Calculated properties

Compound	Case	Method	Remark	Result
bilayer of GaSe-type GaInS2 (S-Ga-In-S from the bottom) on SnS2 in AbC AccA stacking	atomic planes listed from the bottom, A/B/C for anions, layers strained to share one in-plane unit cell	optB86b-vdW	not checked against measurements	interlayer spacing between the facing atomic planes 3.029 Å; electrostatic potential step (vacuum above minus below) -300.3 mV; interlayer shear mode of rigid layers 17.1 cm-1; interlayer breathing mode of rigid layers 30.8 cm-1
bilayer of α-In2Se3-type Ga2Te3 (fourfold side down) in AbBcA BcCaB stacking	stacking sequence read from the bottom up, capital letters denote anions	optB86b-vdW	not checked against measurements; rough, as the gap is nearly or fully closed; a layer's own planes slip at some shifts, so it may keep its form only by symmetry; sensitive to the choice of valence shells	interlayer spacing between the facing atomic planes 3.180 Å
AbbA BaC-stacked SnSSe/GaSe heterobilayer with SnSSe on top, ordered Se-Sn-S from the bottom	atomic planes listed from the bottom, A/B/C for anions, layers strained to share one in-plane unit cell	rev-vdW-DF2	not checked against measurements; sensitive to the choice of valence shells	interlayer spacing between the facing atomic planes 3.158 Å
an antiparallel bilayer of MgBr2 on GaSe in AbbA BaC stacking	sites lettered from the bottom, anions in capitals, strained to a common lattice	rev-vdW-DF2	not checked against measurements; sensitive to the choice of valence shells	interlayer spacing between the facing atomic planes 3.302 Å
stack of two identically oriented CdCl2 monolayers in the AbC BcA arrangement	stacking sequence read from the bottom up, capital letters denote anions	r2SCAN+rVV10	-	interlayer spacing between the facing atomic planes 2.978 Å; interlayer shear mode of rigid layers 17.0 cm-1; interlayer breathing mode of rigid layers 32.5 cm-1
a bilayer of ZrSSe (S-Zr-Se from the bottom) on SnS2 in AbC AbC stacking	sites lettered from the bottom, anions in capitals, strained to a common lattice	optB86b-vdW	not checked against measurements; sensitive to the choice of valence shells	interlayer spacing between the facing atomic planes 2.919 Å
vdW bilayer of In2S3 with α-In2Se3-type layers stacked AcBbA BcCaB and their four-coordinate sides in contact	under +2% biaxial strain, stacking listed bottom to top, anions in uppercase	rev-vdW-DF2	not checked against measurements; a layer's own planes slip at some shifts, so it may keep its form only by symmetry	interlayer spacing between the facing atomic planes 2.911 Å; electrostatic potential step (vacuum above minus below) 29.6 mV; interlayer shear mode of rigid layers 15.9 cm-1; interlayer breathing mode of rigid layers 25.9 cm-1; mean electrostatic potential at the upper layer's atoms minus the lower's 28.8 mV
a bilayer of α-In2Se3-type In2Te3 (fourfold side down) in AbBcA CaAbC stacking	sites lettered from the bottom, anions in capitals	optB86b-vdW	not checked against measurements; rough, as the gap is nearly or fully closed; a layer's own planes slip at some shifts, so it may keep its form only by symmetry; sensitive to the choice of valence shells	interlayer spacing between the facing atomic planes 3.212 Å